InGaZnO4 in the amorphous phase, O atom (bonded to 2 In and 1 Zn; to 3 In and 1 Zn without the defect; 2.78 Å from the defect) at interstitial H (charge -1; as H on metal; nearest metals In at 1.8 Å, In at 1.9 Å, Ga at 3.1 Å, Ga at 3.2 Å and Zn at 3.4 Å) / r2SCAN (remark: such values missed their lab check; a learned potential made the glass; usually not the lowest form at this charge; includes a lasting rearrangement of the glass) / ¹⁷O C_Q: 5.35 MHz / quadrupolar asymmetry parameter η_Q: 0.21